DFT results

Formula, Symmetry, Theory, Remark, Net magnetic moment [μB per atom]
Bi3ScSe6, "R-3, no. 148", r2SCAN+rVV10, -, 0.00
RbMo3S3, "P6_3/m, no. 176", r2SCAN+rVV10, -, 0.00
YZrNi2, "P2_1/m, no. 11", DFT (r2SCAN), -, 0.00
K2TbCl5, "Pnma, no. 62", DFT (r2SCAN), 4f moments left out, 0.00
InCr3Re2Se8, "R-3m, no. 166", DFT (r2SCAN), -, 0.00
LaHo2S4, Cmcm, DFT (r2SCAN), 4f moments left out, 0.00
Au2Se3, "Fdd2, no. 43", r2SCAN+rVV10, -, 0.00
Ni6GeSi, P4/mmm, DFT (r2SCAN), -, 0.00
Sr3IrO6, "P2_1/c, no. 14", DFT (r2SCAN), -, 0.00
CaBe2As2, P-3m1, DFT (r2SCAN), -, 0.00
Fe3Co7, P4/mmm, DFT (r2SCAN), -, 2.18
Ga11O15N, "P1, no. 1", DFT (r2SCAN), -, 0.00
AlHf3N2, "P6_3/mmc, no. 194", DFT (r2SCAN), -, 0.00
LiMnCl3, "C2/m, no. 12", DFT (r2SCAN), -, 0.00
rock salt PrN, "Fm-3m, no. 225", DFT (r2SCAN), 4f moments left out, 0.00
Nb2CAs MAX phase, -, r2SCAN+rVV10, -, 0.00